Calculated properties

titanium niobium molybdenum sulfide Ti₂NbMoS₈ [C2/m, monoclinic] by DFT (PBEsol) -> average of the 6 shortest interatomic distances from the Nb site 2.444 Å
niobium titanium ruthenium oxide NbTiRu₂O₈ [P2/m, monoclinic] by DFT (PBEsol) -> average of the 6 shortest interatomic distances from the Nb site 1.995 Å
NbMoS4 [P2/m] by PBE+D3(BJ) -> average of the 6 shortest interatomic distances from the Nb site 2.455 Å
calcium lanthanum niobium oxide CaLa₂NbO₆ [P2₁/c, monoclinic] by DFT (PBEsol) -> average of the 6 shortest interatomic distances from the Nb site 2.039 Å
NbCr3O8 [Pm] by DFT (PBE) -> average of the 6 shortest interatomic distances from the Nb site 1.994 Å
HfNbSiGeO₈ [Cm, monoclinic] by DFT (PBE) -> average of the 6 shortest interatomic distances from the Nb site 2.047 Å
HfNb3O8 [C2/m] by r2SCAN meta-GGA -> average of the 6 shortest interatomic distances from the Nb site 2.051 Å
ordered NbSe₀.₂₅Te₁.₇₅ [Pm, monoclinic] by rVV10 -> average of the 6 shortest interatomic distances from the Nb site 2.817 Å
chromium niobium telluride CrNbTe₄ [P2/m, monoclinic] by rev-vdW-DF2 -> average of the 6 shortest interatomic distances from the Nb site 2.795 Å
Li6NbAsO8 [P2] by DFT (PBEsol) -> average of the 6 shortest interatomic distances from the Nb site 2.005 Å
tungsten niobium oxide WNbO₄ [Cmmm, orthorhombic] by DFT (PBE) (remark: doubtful) -> average of the 6 shortest interatomic distances from the Nb site 2.071 Å
HfNbSe4 [C2/m] by PBE+D3(BJ) -> average of the 6 shortest interatomic distances from the Nb site 2.613 Å